Task: estimate the r2SCAN meta-GGA result for AlAgSiO₄ (space group I-4, No. 82).
Answer: energy above hull (E_hull) 30 meV atom⁻¹, cohesive energy 5.73 eV per atom and theoretical density 3.97 g cm⁻³